Calculated properties

At the r²SCAN molecular dynamics level, the recoil ejection of HfF from the surface of reconstructed clean monoclinic HfO2(001) in which each replaced O then gave way to 2 F, at 2.8 per nm² (one trajectory at a recoil energy of 21.16 eV, collective outward-normal kick to HfF including bridging ligands, 4 Hf-O, 1 Hf-F and 1 F-Hf surface bonds, Hf 1.21 Å below the highest atom, 1.06 nm² cell, 0 K) shows an angle between the HfF2O velocity and the surface normal at the moment of escape of 19 °, an in-plane COM kinetic energy of the outgoing HfF2O as it escapes the surface of 0.25 eV, a kinetic part of the HfF2O rovibrational energy at escape of 1.19 eV, a lattice kinetic energy as the departing HfF2O clears the slab of 2.69 eV and a maximum atomic displacement in the slab as the HfF2O clears the surface of 2.96 angstrom.